Simulation summary

| compound | case | theory | remark | result |
|---|---|---|---|---|
| In-Ga-Zn oxide (amorphous, 3:1:1 metal atomic ratio) | nearest metal to an H on metal at interstitial H (charge -1) | LAK ΔSCF on r²SCAN geometries | not checked against measurements; a learned potential made the glass; some sites include a lasting rearrangement of the glass; most sites probably have a lower form | Zn 2p XPS BE shift variability between sites where the probed atom is Zn (1 SD, n = 4) 0.27 eV |
| amorphous indium zinc oxide with an atomic In:Zn ratio of 1:3 | metal atom (of those within 4 Å) whose 1s level changes most at interstitial H (charge +1) | r²SCAN ΔSCF | not checked against measurements; a learned potential made the glass; some sites include a lasting rearrangement of the glass | Zn 2p XPS BE shift variability between sites where the probed atom is Zn (1 SD, n = 15) 0.32 eV |
| amorphous indium zinc oxide with an atomic In:Zn ratio of 1:5 | metal with a share of the trapped electrons at an O vacancy holding one H (charge -1; with two electrons trapped on metals) | LAK ΔSCF on r²SCAN geometries | not checked against measurements; a learned potential made the glass; most sites may ionize in a larger cell; most sites are probably less stable than at charge +1 | Zn 2p XPS BE shift variability between sites where the probed atom is Zn (1 SD, n = 6) 0.36 eV |
| amorphous In-Ga-Zn oxide (In:Ga:Zn = 5:1:3) | metal atom (of those within 4 Å) whose 1s level changes most at interstitial H (charge +1) | r²SCAN ΔSCF | not checked against measurements; a learned potential made the glass; some sites aren't minima in HSE06; some sites include a lasting rearrangement of the glass | Zn 2p XPS BE shift variability between sites where the probed atom is Zn (1 SD, n = 6) 0.17 eV |
| amorphous indium zinc oxide with an atomic In:Zn ratio of 1:2 | metal atom (of those within 4 Å) whose 1s level changes most at interstitial H (charge +1) | HSE06 ΔSCF on r²SCAN geometries | not checked against measurements; a learned potential made the glass; some sites aren't minima in HSE06; some sites include a lasting rearrangement of the glass | Zn 2p XPS BE shift variability between sites where the probed atom is Zn (1 SD, n = 4) 0.28 eV |
| a-InGaZnO$_4$ cooled at a rate of 270 × 10¹² K/s | random atom, defects: none | r²SCAN ΔSCF | not checked against measurements; a learned potential made the glass | dispersion (1 s.d.) of zinc 2p core-level shifts among 16 sites 0.29 eV |
| amorphous gallium zinc oxide with an atomic Ga:Zn ratio of 1:5 | metal with a share of the trapped electrons at interstitial H (charge -1; with two electrons trapped on metals) | LAK ΔSCF on r²SCAN geometries | not checked against measurements; a learned potential made the glass; some sites may ionize in a larger cell; most sites include a lasting rearrangement of the glass; most sites are probably less stable than at charge +1 | Zn 2p XPS BE shift variability between sites where the probed atom is Zn (1 SD, n = 12) 0.32 eV |
| In-Ga-Zn oxide (amorphous, 1:3:6 metal atomic ratio) | nearest metal to an H on metal at an O vacancy holding one H (charge -1; with two electrons trapped on metals) | HSE06 ΔSCF on r²SCAN geometries | not checked against measurements; a learned potential made the glass; some sites may ionize in a larger cell; some sites include a lasting rearrangement of the glass; most sites are probably less stable than at charge +1 | Zn 2p XPS BE shift variability between sites where the probed atom is Zn (1 SD, n = 4) 0.16 eV |
| In-Ga-Zn oxide (amorphous, 2:1:1 metal atomic ratio) | metal atom (of those within 4 Å) whose 1s level changes most at interstitial H (charge +1) | HSE06 ΔSCF on r²SCAN geometries | not checked against measurements; a learned potential made the glass; some sites aren't minima in HSE06; some sites include a lasting rearrangement of the glass | Zn 2p XPS BE shift variability between sites where the probed atom is Zn (1 SD, n = 6) 0.23 eV |